Computed values

HSE06 predicts that a neutral magnesium monovacancy (V_Mg) in MgIr3 in #139 (32-atom cell) has a density of states within about 0.4 eV of the Fermi level of 0.547 states/eV per atom.
HSE12 predicts that Pd substituting for Rh in HfZrMoRh in P4mm (1 in 8) has a density of states within about 0.4 eV of the Fermi level of 0.544 states/eV per atom.